Calculated properties

In the lab, O4TaY (phase not stated) shows a density of 7.5 g/cm³ (Nb-activated phosphor). Within DFT-r2SCAN, M-O4TaY [C2/c] is found to have a density of 7.54 g cm⁻³, a formation energy ΔEcp relative to the most competing phases of -62 meV/atom and a cohesive energy of 7.47 eV/atom.

Within DFT-HSE06, As2Ru2Zn [P-4c2] is found to have a V/N of 15 Å3/atom.

Within Boltzmann equation in r2SCAN, CdMnS2 [P3m1] (temperature: 300) is found to have a mean fractional phonon linewidth ⟨Γ/ω⟩ at T = 300 K from r²SCAN of 1.5 % and an off-diagonal fraction κOD/κL at 300 K (BTE, r2SCAN) of 0.98 %.

Within r2SCAN+rVV10, Al2Be2O7Sr2 [R-3m] is found to have a density of 3.11 g cm⁻³, a formation energy ΔEcp relative to the most competing phases of 106 meV/atom and a cohesive energy of 6.11 eV/atom.

Within perturbation theory (r2SCAN), AsGaSi2Te6 [R3] (temperature: 600, bands: hse06, carriers: holes, doping: 19) is found to have an electronic dielectric constant supplied to AMSET of 16.1.

Within DFT-r2SCAN, anatase-type O2Sn [I4_1/amd] is found to have an orientation-averaged dn/dp of -5.11 10⁻³ per GPa, a largest stress-optical coefficient of 9.57 per TPa, a largest longitudinal-mode acousto-optic figure of merit of 3.78 10⁻¹⁵ s³/kg and a maximum n⁷p²/(ρv) for Brillouin scattering of 119.1 10⁻⁹ m² s/kg.

Within DFT-r2SCAN, GeH2K2 [P-1] is found to have a transparency bandwidth above the lowest plasmon energy of 2.05 eV, a width of the hyperbolic energy window of 0.30 eV, a CIE 1976 a,b chroma of 7, a CIELAB L* of 28, a CIELAB red–green component of -1 and a CIE b* of -7.

Within r2SCAN+rVV10, La2ThO [P4/nmm] is found to have a density of 8.61 g cm⁻³, a formation energy ΔEcp relative to the most competing phases of 83 meV/atom, a cohesive energy of 5.93 eV/atom and a density of states at the Fermi level of 0.76 per eV per atom.

Within DD-r2SCANH with spin-orbit coupling, O5Tl5V [P1] is found to have an Eg^dir − Eg (DD-r2SCANH) of 0.17 eV.

β-AlLi [Fd-3m] (spin-orbit: if heavy) was studied in isotropic Eliashberg theory in r2SCAN, where its Tc (iso. Eliashberg, r2SCAN, incl. any SOC correction) equals 0.0 K.

Within DFT-r2SCAN, the Ca6FeN5(10-14) surface [R3c] is found to have a surface energy σ of 0.8 J m⁻².

Within Boltzmann equation in r2SCAN+U, La2VO5 [Pnma] (temperature: 600) is found to have an average frequency-normalised phonon broadening at 600 K from r2SCAN+U Boltzmann transport calculations of 9.92 %.